Simulation summary

## Zr2TcIn in No. 123
r²SCAN results
theoretical density: 8.23 g/cc
ΔE vs. competing phases: -8 meV atom⁻¹
E_coh per atom: 5.47 eV per atom
electronic density of states at the Fermi level N(EF): 0.26 per eV per atom

## CaLaAgF6 in No. 174
r²SCAN results
theoretical density: 5.40 g/cc
E_coh per atom: 5.23 eV per atom

## Sr3AlO in No. 221
r²SCAN results
theoretical density: 3.67 g/cc
ΔE vs. competing phases: 20 meV atom⁻¹
E_coh per atom: 3.64 eV per atom
electronic density of states at the Fermi level N(EF): 0.38 per eV per atom

## GdPt2O4 in No. 88
r²SCAN results
theoretical density: 11.79 g/cc
ΔE vs. competing phases: 3 meV atom⁻¹
E_coh per atom: 5.58 eV per atom
electronic density of states at the Fermi level N(EF): 0.28 per eV per atom

## Na5AgI4 in No. 139
r2SCAN+rVV10 results
theoretical density: 3.79 g/cc
ΔE vs. competing phases: 100 meV atom⁻¹
E_coh per atom: 2.55 eV per atom

## InAlSb2 in P-4m2
r²SCAN results
theoretical density: 4.98 g/cc
ΔE vs. competing phases: 9 meV atom⁻¹
E_coh per atom: 3.02 eV per atom

## LiTi2N in No. 194
r²SCAN results
theoretical density: 3.34 g/cc
ΔE vs. competing phases: 204 meV atom⁻¹
electronic density of states at the Fermi level N(EF): 0.27 per eV per atom

## Ca4Rh3C5 in No. 12
r²SCAN results
theoretical density: 4.33 g/cc
ΔE vs. competing phases: 39 meV atom⁻¹
E_coh per atom: 5.51 eV per atom
electronic density of states at the Fermi level N(EF): 0.29 per eV per atom

## PtAg in No. 187
r²SCAN results
theoretical density: 15.66 g/cc
ΔE vs. competing phases: 11 meV atom⁻¹
E_coh per atom: 4.35 eV per atom
electronic density of states at the Fermi level N(EF): 0.39 per eV per atom

## Ti3CN2 in Immm
r²SCAN results
theoretical density: 5.25 g/cc
ΔE vs. competing phases: -1 meV atom⁻¹
E_coh per atom: 6.86 eV per atom
electronic density of states at the Fermi level N(EF): 0.36 per eV per atom

## magnesium monoxide in No. 225
r²SCAN results
theoretical density: 3.60 g/cc
ΔE vs. competing phases: -1570 meV atom⁻¹
E_coh per atom: 5.25 eV per atom
measured: density = 3.6 g/cm³ (periclase, cubic), cohesive energy = 1000 kJ/mol, or 5.182 eV per atom (enthalpy of atomization)

## ZnAlSbTe in No. 160
r2SCAN+rVV10 results
theoretical density: 4.94 g/cc
ΔE vs. competing phases: 9 meV atom⁻¹
E_coh per atom: 3.04 eV per atom

## KAg2PS4 in No. 121
r2SCAN+rVV10 results
theoretical density: 3.89 g/cc
ΔE vs. competing phases: -22 meV atom⁻¹
E_coh per atom: 3.48 eV per atom

## Sr8P5I in No. 82
r2SCAN+rVV10 results
theoretical density: 3.99 g/cc
ΔE vs. competing phases: -9 meV atom⁻¹
E_coh per atom: 3.88 eV per atom

## Y5P4Se in No. 71
r²SCAN results
theoretical density: 4.66 g/cc
ΔE vs. competing phases: 4 meV atom⁻¹
E_coh per atom: 5.65 eV per atom
electronic density of states at the Fermi level N(EF): 0.18 per eV per atom

## Ni7PtGe8 in No. 2
r²SCAN results
theoretical density: 8.98 g/cc
ΔE vs. competing phases: 5 meV atom⁻¹
E_coh per atom: 4.62 eV per atom
electronic density of states at the Fermi level N(EF): 0.30 per eV per atom

## Y2AlGe2Si in No. 62
r²SCAN results
theoretical density: 5.02 g/cc
ΔE vs. competing phases: 41 meV atom⁻¹
E_coh per atom: 4.71 eV per atom
electronic density of states at the Fermi level N(EF): 0.37 per eV per atom

## Ba2In2Se5 in No. 61
r²SCAN results
theoretical density: 5.25 g/cc
ΔE vs. competing phases: -4 meV atom⁻¹
E_coh per atom: 3.91 eV per atom

## CuMg2GaS4 in No. 31
r2SCAN+rVV10 results
theoretical density: 3.16 g/cc
ΔE vs. competing phases: 50 meV atom⁻¹
E_coh per atom: 4.03 eV per atom

## B20 manganese silicide
optB86b-vdW results
theoretical density: 6.04 g/cc
ΔE vs. competing phases: -65 meV atom⁻¹
electronic density of states at the Fermi level N(EF): 0.63 per eV per atom
measured: density = 5.9 g/cm³ (288 K)

## BaSrMgSb2 in No. 36
r2SCAN+rVV10 results
theoretical density: 4.62 g/cc
ΔE vs. competing phases: -24 meV atom⁻¹
E_coh per atom: 3.47 eV per atom

## Ti3Ge2 in No. 127
r²SCAN results
theoretical density: 6.00 g/cc
ΔE vs. competing phases: 45 meV atom⁻¹
E_coh per atom: 5.06 eV per atom
electronic density of states at the Fermi level N(EF): 0.66 per eV per atom

## Ag2MgSiTe4 in No. 121
r2SCAN+rVV10 results
theoretical density: 5.24 g/cc
ΔE vs. competing phases: 29 meV atom⁻¹
E_coh per atom: 3.15 eV per atom

## CaPdGe in Imm2
r²SCAN results
theoretical density: 6.12 g/cc
ΔE vs. competing phases: -4 meV atom⁻¹
E_coh per atom: 4.19 eV per atom
electronic density of states at the Fermi level N(EF): 0.40 per eV per atom

## Mg4Ga2N in No. 141
r²SCAN results
theoretical density: 3.69 g/cc
ΔE vs. competing phases: -2 meV atom⁻¹
E_coh per atom: 2.91 eV per atom
electronic density of states at the Fermi level N(EF): 0.11 per eV per atom

## Ca2Rh3P in R-3m
r²SCAN results
theoretical density: 6.96 g/cc
ΔE vs. competing phases: 15 meV atom⁻¹
E_coh per atom: 4.77 eV per atom
electronic density of states at the Fermi level N(EF): 0.48 per eV per atom

## YCo2Si2 in No. 139
r²SCAN results
theoretical density: 6.04 g/cc
ΔE vs. competing phases: -95 meV atom⁻¹
electronic density of states at the Fermi level N(EF): 0.44 per eV per atom

## Ti3Sn in Cmcm
r²SCAN results
theoretical density: 6.03 g/cc
ΔE vs. competing phases: 5 meV atom⁻¹
E_coh per atom: 4.67 eV per atom
electronic density of states at the Fermi level N(EF): 0.71 per eV per atom
measured: Ti3Sn (P63/mmc): density = 6 g/cm³

## Cd2Mn3O8 in No. 12
r2SCAN+U results
theoretical density: 5.86 g/cc
ΔE vs. competing phases: -42 meV atom⁻¹

## La4BiSe3 in No. 166
r²SCAN results
theoretical density: 6.82 g/cc
ΔE vs. competing phases: 20 meV atom⁻¹
E_coh per atom: 5.20 eV per atom
electronic density of states at the Fermi level N(EF): 0.53 per eV per atom

## TbAlH6 in R-3m
r²SCAN results
theoretical density: 4.72 g/cc
ΔE vs. competing phases: 29 meV atom⁻¹

## K2NaAlAs2 in No. 72
r²SCAN results
theoretical density: 2.84 g/cc
ΔE vs. competing phases: -62 meV atom⁻¹
E_coh per atom: 2.75 eV per atom
measured: density = 2.85 g/cm³ (orthorhombic, X-ray density)